DFT results

Formula; Symmetry; Theory; Formation energy [eV per atom]
Fe12GaSn; No. 10; DFT-PBEsol; -0.02